Computed values

r²SCAN predicts that Pr2Ru3Ge5 (#72) has a Pr 5d electron count per atom (filled states) of 2.3, a DOS-weighted average of E − E_F over occupied Pr 5d states of -2.73 eV, a Ru 4d electron count per atom (filled states) of 7.5, a DOS-weighted average of E − E_F over occupied Ru 4d states of -2.35 eV, a Ge 4s electron count per atom (filled states) of 1.3 and a DOS-weighted average of E − E_F over occupied Ge 4s states of -9.00 eV.